Compound; Method; Remark; Activation barrier from the separately adsorbed reactants [eV]
the reaction CHCHC(O)CHCC* + O* → CCHC(O)CHCC* + OH* on Rh(211); RPBE//rev-vdW-DF2; -; 1.65
reaction MoCp(CO)2(NO)* + O* → Mo(CO)2(NO)* + cyclo[CH(O)CHCHCHCH]* on Mo(321); rev-vdW-DF2; "this method missed its lab check; only an estimate, as no saddle converged"; 6.30
surface reaction CH3* + O* ⟶ CH2* + OH* on the Ru(0001) slab; r2SCAN+rVV10//rev-vdW-DF2; the same calculation in rev-vdW-DF2 missed its lab check; 1.58
surface reaction CH3C(O)CC(CH3)O* + O* ⟶ CH3C(O)CC(CH2)O* + OH* on the Ir(211) slab; optB88-vdW//rev-vdW-DF2; the same calculation in rev-vdW-DF2 missed its lab check; 1.53